Within LAK, YPd [Cmcm, #63] (remark: not checked against measurements) is found to have a ρ₀λ product along a (constant mean free path approximation) of 12.0 ×10⁻¹⁶ Ω m², a product of bulk resistivity and electron mean free path for current along b, with constant mean free path of 23.2 ×10⁻¹⁶ Ω m², a ρ₀λ product along c (constant mean free path approximation) of 8.69 ×10⁻¹⁶ Ω m² and a product of bulk resistivity and electron mean free path, averaged over current directions, with constant mean free path of 12.4 ×10⁻¹⁶ Ω m².
Within r2SCAN + SOC, Y2Pd2In [P4/mbm, #127] (crystal structure from r2SCAN) is found to have a ρ₀λ product along a (constant mean free path approximation) of 23.3 ×10⁻¹⁶ Ω m², a ρ₀λ product along c (constant mean free path approximation) of 14.7 ×10⁻¹⁶ Ω m² and a ratio λ/⟨σ⟩ of mean free path to direction-averaged conductivity (constant λ) of 19.5 ×10⁻¹⁶ Ω m².